Calculated properties

With r²SCAN+rVV10, we obtain for m-phase Hf0.5Zr0.5O2 (P21/c) with a titanium content of 6.25% of all cations (+3% biaxial strain relative to the polar phase's (001) plane, lowest-energy orientation for this phase, one Hf15Zr15Ti2O64 SQS cell) (remark: not checked against measurements) a shortest pseudocubic lattice parameter of 5.076 Å, a middle pseudocubic lattice parameter of 5.169 Å and a length of the longest pseudocubic cell edge of 5.400 Å.
Calculations on a shorted capacitor of polar (Pca21) Hf0.5Zr0.5O2 (001) between W(110) electrodes (8 cation planes thick, ordered alloy, bcc W strained to fit the film, abrupt single-domain model, polarization counted from cubic fluorite, with 1/2 H added for each outermost cation at its top interface, at the top electrode) with PBEsol with a finer k-mesh on r²SCAN+rVV10 geometries (remark: the same calculation in r2SCAN+rVV10 missed its lab check; includes any change in the interface's bonding) yield an electron barrier change ΔΦn upon polarization switching (away from the electrode minus toward it) of 0.08 eV.
With r²SCAN+rVV10//rev-vdW-DF2, we obtain for the surface reaction Rh(CH2CHCH2)3(ads) + H(ads) → Rh(CH2CHCH2)2(ads) + CH3CHCH2(ads) on Al/Rh-terminated RhAl(110) (remark: the same calculation in rev-vdW-DF2 missed its lab check; the saddle is only one stage's, and another may be higher; DFT didn't follow the whole path) a reaction barrier referenced to the separately adsorbed reactants of 1.03 eV.
With ωB97M-V//ωB97X-D3(BJ), we obtain for the product complex of the gas-phase abstraction WO2Cl2 + H → WO2Cl + HCl (doublet) (remark: not checked against measurements; strong spin-orbit coupling is left out) an enthalpy relative to the separated reactants at 298 K of -26.1 kJ/mol.